Calculated properties

- sodium calcium pyrophosphate [P-1], electrons as charge carriers: HSE06 + spin-orbit coupling Seebeck coefficient (1e+18 cm⁻³ doping, 600 K) -502 μV K⁻¹, Seebeck coefficient (1e+19 cm⁻³ doping, 600 K) -306 μV K⁻¹, Seebeck coefficient (1e+20 cm⁻³ doping, 600 K) -130 μV K⁻¹
- SnIn2S [I-42d], electrons as charge carriers: HSE06 + spin-orbit coupling Seebeck coefficient (1e+18 cm⁻³ doping, 600 K) -156 μV K⁻¹, Seebeck coefficient (1e+19 cm⁻³ doping, 600 K) -77 μV K⁻¹
- Sc3Cu2CsTe6 [C2/m], electrons as charge carriers: r2SCAN + spin-orbit coupling (remark: The undoped crystal's own electrons and holes change the coefficient by 10 μV/K or more up to 10¹⁹ per cm³ at 300 K, up to 10²⁰ at 600 K and up to 10²⁰ at 900 K, and the second set's often at heavier doping and lower temperature too. Those values, of which some even have their sign reversed, hang on the gap, and on giving electrons and holes the same relaxation time. r2SCAN usually makes a gap too narrow. HSE06 gives these bands a gap of 0.47 eV) Seebeck coefficient (1e+18 cm⁻³ doping, 600 K) 20 μV K⁻¹, Seebeck coefficient (1e+19 cm⁻³ doping, 600 K) -29 μV K⁻¹, Seebeck coefficient (1e+20 cm⁻³ doping, 600 K) -208 μV K⁻¹, Seebeck coefficient (1e+21 cm⁻³ doping, 600 K) -85 μV K⁻¹
- epsilon-bismuth oxide, p-type transport: r2SCAN + spin-orbit coupling Seebeck coefficient (1e+18 cm⁻³ doping, 600 K) 685 μV K⁻¹, Seebeck coefficient (1e+19 cm⁻³ doping, 600 K) 487 μV K⁻¹, Seebeck coefficient (1e+20 cm⁻³ doping, 600 K) 296 μV K⁻¹, Seebeck coefficient (1e+21 cm⁻³ doping, 600 K) 141 μV K⁻¹